Simulation summary

Ba3NF3 (P21/m)
functional: HSE06 hybrid DFT
volume: 22.9 Å3/atom

Zn3WN4 (I-42m), -1% biaxial strain in the (100) plane
functional: DFT (PBEsol)
volume: 11.9 Å3/atom

La3ZnSn2 (P4/mmm)
functional: PET-MAD-S 1.6 (machine-learned potential)
volume: 29.0 Å3/atom

ordered Cd0.5Zn0.5Se (R3m), +2% biaxial strain in the (0001) plane
functional: Stillinger-Weber (force field)
volume: 25.7 Å3/atom

Ta2Pd (P4/nmm)
functional: DFT (PBEsol)
volume: 16.6 Å3/atom

MgScCu4 (F-43m), -1% uniaxial strain along [111]
functional: r2SCAN meta-GGA
volume: 14.2 Å3/atom

thallium aluminum molybdate (P-3m1)
functional: DFT (PBEsol)
volume: 16.4 Å3/atom

Mg2V4CN (P-3m1)
functional: HSE06 hybrid DFT
volume: 12.7 Å3/atom

KRbTeSe (P3m1)
functional: PET-OMAD-S (machine-learned potential)
volume: 38.9 Å3/atom

Ag2HgSiS4 (I-42m)
functional: optPBE-vdW
volume: 23.3 Å3/atom

CrFeCoPb (F-43m)
functional: PET-OMat-S (machine-learned potential)
volume: 14.3 Å3/atom

scandium(III) selenide (Immm), +1% uniaxial strain along [010]
functional: LAK
volume: 25.6 Å3/atom